## α-cristobalite SiO2(101) with 4.9 Cl per nm², methoxo(methyl)bis(methylcyclopentadienyl)hafnium adsorbed, 1.63 nm² cell
transition-state theory on optB88-vdW//r2SCAN+rVV10 results
remark: not checked against measurements
log10 k$_{des}$ (k$_{des}$ in s⁻¹) for desorption of the intact molecule at 150 °C: 9.2
log10 k$_{des}$ (k$_{des}$ in s⁻¹) for desorption of the intact molecule at 250 °C: 10.9
log10 k$_{des}$ (k$_{des}$ in s⁻¹) for desorption of the intact molecule at 350 °C: 12.1
log10 k$_{des}$ (k$_{des}$ in s⁻¹) for desorption of the intact molecule at 450 °C: 12.9

## clean TiN (100) facet, reaction [C7H8N]* + Ru(EtCp)2 → EtCp* + [C7H8N]Ru(EtCp) (Ru(EtCp)2 = bis(ethylcyclopentadienyl)ruthenium) at a full inhibitor layer of p-toluidine (bound by toluidine → C7H8N* + ½ H2; 5.6 per nm²), less one molecule per cell,, A = 1.78 nm², P = 10 Pa
transition-state theory on optB88-vdW//r2SCAN+rVV10 results
remark: not checked against measurements; a surface atom is drawn up, over an unknown barrier; an inhibitor lifts off the surface, over an unknown barrier; from a constrained structure, not a true saddle; its electronic state is in doubt; with estimated vibrations
base-10 logarithm of the unimolecular rate constant from the adsorbed state in s⁻¹ at 250 °C: -53.3

## non-crystalline HfO$_{2}$ with 6.7 surface OH groups per square nanometer, reaction O-H* + HfCl4 → O-HfCl3* + HCl at a full inhibitor layer of benzoic acid (bound by PhCOOH + OH* → C7H5O2* + H2O; 5.0 per nm²), surface cell area 1.19 nm²
ωB97M-V//r2SCAN+rVV10 results
remark: not checked against measurements; from a constrained structure, not a true saddle; one patch of a glass that a learned potential made
apparent activation energy relative to the separated reactants: 3.21 eV
activation barrier relative to the adsorbed state: 3.71 eV
change in transition-state energy due to the inhibitor (inhibited − uninhibited, most favorable site on each): 4.82 eV

## clean Ru(0001), bis(ethylcyclopentadienyl)ruthenium adsorbed on a full inhibitor layer of octylphosphonic acid (bound by OctPO3H2 → PC8H18O3* + ½ H2; 5.7 per nm²), less one molecule per cell,, surface cell area 1.57 nm²
transition-state theory on r2SCAN+rVV10 results
remark: not checked against measurements; the reference layer relaxed to a lower form; with estimated vibrations
log10 k$_{des}$ (k$_{des}$ in s⁻¹) for desorption of the intact molecule at 150 °C: 12.2

## clean W(110), reaction MoCp2H2 → C10H11Mo* + H* (by C-H scission; MoCp2H2 = bis(cyclopentadienyl)dihydridomolybdenum) at a full inhibitor layer of acetylacetone (enol) (bound by Hacac → C5H7O2* + ½ H2; 2.7 per nm²), A = 1.48 nm², P = 10 Pa
transition-state theory on optB88-vdW//r2SCAN+rVV10 results
remark: not checked against measurements; the inhibitors move aside, over an unknown barrier; with estimated vibrations
base-10 logarithm of the unimolecular rate constant from the adsorbed state in s⁻¹ at 250 °C: -12.9
log10 of the rate constant of the reverse reaction in s⁻¹ at 250 °C: 7.1
log10 of the fraction of impinging molecules that react at 250 °C: -24.5

## clean Cu(111), (1-ethyl-1,4-cyclohexadiene)(ethylbenzene)ruthenium adsorbed on a full inhibitor layer of acetylacetone (enol) (bound by Hacac → C5H7O2* + ½ H2; 2.7 per nm²), A = 1.48 nm², P = 10 Pa
transition-state theory on optB88-vdW//r2SCAN+rVV10 results
remark: not checked against measurements; with estimated vibrations
log₁₀ of the equilibrium fractional surface coverage of the undissociated molecule at 250 °C, reactions excluded: -6.8